Computed values

Crystal	Symmetry	Functional	Result
Zn3Al2	I4/mmm	PBEsol	lowest zone-center optical phonon frequency (negative if imaginary) 46.10 cm⁻¹; phonon-induced electrical resistivity parallel to the basal plane at 300 K 3.821 micro-ohm cm; ρc (phonon-limited, 300 K) 4.392 micro-ohm cm; dimensionless electron–phonon coupling λel-ph 0.453; electronic MFP λe (T = 300 K) 16.26 nm
MnP-type NiSi	-	PBEsol	density of electronic states g(E) within roughly 0.2 eV on either side of the Fermi level 0.265 states/eV per atom